Simulation summary

| Compound | Space group | Case | Theory | Calculated smallest valence-to-conduction band gap at the same k-point [eV] | Energy difference ΔE with respect to the unstrained lattice [meV per atom] | Average in-plane stress (σ$_{xx}$ + σ$_{yy}$)/2 (tensile > 0) [GPa] |
|---|---|---|---|---|---|---|
| Na$_{2}$TiTeO$_{6}$ | R3 | (0001) plane strained biaxially by -2.4% | HSE | 4.782 | 14.23 | -7.799 |